ScMg7 (Fm-3m, cubic), hafnium dopant on a scandium site, 1-in-8 replacement
functional: r²SCAN
density of states N(E) averaged over approximately EF ± 0.4 eV: 0.680 states/eV per atom

B3NPAs (Cm)
functional: PET-MAD-S 1.6 (machine-learned potential)
cell volume per atom: 10.9 Å^3/atom

wolframite-type scandium tantalate(110) slab (P2/c, monoclinic), film 7.3 angstroms in thickness
functional: HSE
surface formation energy: 1.43 J/m^2

Sn3Ru4Sc(100) slab (I4/mmm, tetragonal), film 6.7 angstroms in thickness
functional: r²SCAN
work function φ: 4.49 eV

InAg2Y(110) slab (Fm-3m, cubic), film 4.9 angstroms in thickness
functional: GGA-PBEsol
density of states N(E) averaged over approximately EF ± 0.2 eV: 0.524 states/eV per atom

WNi6Ga (P4/mmm), neutral W vacancy, 32-atom cell
functional: HSEsol
density of states N(E) averaged over approximately EF ± 0.4 eV: 0.362 states/eV per atom

Ta3Ge2(100) slab (P4/mbm, tetragonal), film 10.2 angstroms in thickness
functional: HSE
theoretical electronic band gap: 0.00 eV

Zn4MgSe4Te (Cm, monoclinic), neutral lithium interstitial, supercell of 30 atoms
functional: r²SCAN
largest host-atom relaxation distance: 0.221 angstrom

WNbCu6Te8 (P-4m2, tetragonal), neutral copper-on-tellurium antisite defect (next to 3 Cu and 1 W), supercell of 32 atoms
functional: HSE
density of states N(E) averaged over approximately EF ± 0.4 eV: 0.164 states/eV per atom

ZnCu3Ca2(10-10) slab (P6_3/mmc, hexagonal), film 4.6 angstroms in thickness
functional: HSE
density of states N(E) averaged over approximately EF ± 0.2 eV: 0.461 states/eV per atom

bismuth oxytelluride (Bi2O2Te) (I4/mmm, tetragonal), selenium dopant on a tellurium site, 1-in-5 replacement
functional: GGA-PBEsol
theoretical highest occupied to lowest unoccupied eigenvalue gap: 0.000 eV

MnZnSiO5 (P-1, triclinic)
functional: TM
remark: not the ground state
maximum local spin moment: 2.727 Bohr magnetons

Ca3Cu7Zn2 (C2/m), neutral Cu vacancy (7-fold site), 36-atom cell
functional: HSE
density of states N(E) averaged over approximately EF ± 0.4 eV: 0.372 states/eV per atom

InKSbH (R3m, rhombohedral)
functional: HISS
theoretical electronic band gap: 1.74 eV

Ti2HfScSb2 (I4mm, tetragonal)
functional: SevenNet-l3i5 (machine-learned potential)
lowest ω_opt(Γ) (< 0 if imaginary): 79.19 cm-1

PdNi2Al3 (P4/mmm), (110) surface, 10.3 Å film
functional: HSE03
theoretical electronic band gap: 0.00 eV